Simulation summary

Calculations on missing O atom near the interface of amorphous HfO2 with amorphous InGa3Zn2O8 (5.8 Å from interface 1 in a-HfO2, coordinated by 4 Hf) with TASK (remark: one site in one model; shallow levels aren't counted; a lower structure may be missing) yield an only stable charge state within the gap of amorphous InGa3Zn2O8 of 2 e.